DFT results

We ran DFT-HSE06 on the (10-10) face of CaPtSn [P-62m] (film 6.4 angstroms in thickness) (remark: doubtful: it includes the strain energy of another functional's geometry) and found that its surface energy γ is 0.92 J m-2.
We ran DFT-r2SCAN on the Ge_Se defect in Ag3NO3Se [R3c] (1/4 substitution) and found that its substitutional energy is -1.48 eV.
We ran DFT-HSE06 on the Ca_Sr defect (12-fold site) in Sr3Zn2Sn2 [C2/m] (1/15 substitution) (remark: doubtful: it includes the strain energy of another functional's geometry) and found that its substitutional energy is 0.17 eV.
When the (110) face of ordered Mg0.5Zn0.5Sc [P4mm] (film 11.1 angstroms in thickness) is calculated with HSEsol, the work function φ is 3.36 eV.